Simulation summary

Q: What does r2SCAN+rVV10 give for HfBaCl₆ (space group P4₂/m)?
A: The D_calc is 3.56 g cm⁻³, the energy relative to competing phases is 17 meV atom⁻¹ and the cohesive energy of the solid is 4.60 eV per atom.

Task: estimate the r2SCAN+U result for Fe₂Sr₃O₅Br₂ (space group I4/mmm).
Answer: D_calc 4.97 g cm⁻³ and energy relative to competing phases -16 meV atom⁻¹

Q: What does PBE give for MnBaSbF (space group P4/nmm)?
A: The D_calc is 5.65 g cm⁻³, the energy relative to competing phases is 1 meV atom⁻¹ and the cohesive energy of the solid is 4.15 eV per atom.

Q: What does r2SCAN+U give for HgFeF5 (space group Immm)?
A: The D_calc is 5.50 g cm⁻³ and the energy relative to competing phases is 36 meV atom⁻¹.

Q: What does r2SCAN+rVV10 give for rock-salt LuTe (space group Fm-3m)?
A: The D_calc is 9.27 g cm⁻³, the energy relative to competing phases is 63 meV atom⁻¹, the cohesive energy of the solid is 4.78 eV per atom and the electronic density of states at the Fermi level N(EF) is 0.51 per eV per atom.

Q: What does r2SCAN give for AlGaHf (space group I4₁/amd)?
A: The D_calc is 8.88 g cm⁻³, the energy relative to competing phases is 35 meV atom⁻¹, the cohesive energy of the solid is 4.74 eV per atom and the electronic density of states at the Fermi level N(EF) is 0.21 per eV per atom.

Q: What does r2SCAN give for Ti₇Hf₂C₆ (space group R-3)?
A: The D_calc is 6.62 g cm⁻³, the energy relative to competing phases is 75 meV atom⁻¹, the cohesive energy of the solid is 6.91 eV per atom and the electronic density of states at the Fermi level N(EF) is 0.62 per eV per atom.

Task: estimate the PBE result for PtK₂Cl₄ (space group P4/mmm).
Answer: D_calc 3.18 g cm⁻³, energy relative to competing phases -7 meV atom⁻¹ and cohesive energy of the solid 3.24 eV per atom
Experiment gives it a density of 3.38 g/cm³.

Task: estimate the r2SCAN result for KTaF6 (space group P42/mcm).
Answer: D_calc 4.14 g cm⁻³, energy relative to competing phases -42 meV atom⁻¹ and cohesive energy of the solid 5.27 eV per atom

Q: What does PBEsol give for Pb₂Na₂CsCl₇ (space group I4/mmm)?
A: The D_calc is 3.84 g cm⁻³.

Q: What does r2SCAN give for Cu4Mn3O8 (space group P2/m)?
A: The D_calc is 4.96 g cm⁻³, the energy relative to competing phases is 21 meV atom⁻¹ and the cohesive energy of the solid is 4.60 eV per atom.

Task: estimate the r2SCAN+rVV10 result for NbSCl₃ (space group P2/c).
Answer: D_calc 3.17 g cm⁻³, energy relative to competing phases 17 meV atom⁻¹ and cohesive energy of the solid 4.19 eV per atom

Q: What does r2SCAN give for Al₂Cs₃F₉ (space group P-6m2)?
A: The D_calc is 2.05 g cm⁻³, the energy relative to competing phases is 42 meV atom⁻¹ and the cohesive energy of the solid is 4.75 eV per atom.

Q: What does r2SCAN give for TaAgTe₃ (space group Cmcm)?
A: The D_calc is 8.50 g cm⁻³, the energy relative to competing phases is 70 meV atom⁻¹ and the electronic density of states at the Fermi level N(EF) is 0.09 per eV per atom.

Task: estimate the r2SCAN result for Ti₂TlF₇ (space group Cmmm).
Answer: D_calc 5.26 g cm⁻³, energy relative to competing phases 17 meV atom⁻¹ and cohesive energy of the solid 5.06 eV per atom

Q: What does r2SCAN+U give for FeNd₃O₆ (space group Cmc2₁)?
A: The D_calc is 6.46 g cm⁻³ and the energy relative to competing phases is 8 meV atom⁻¹.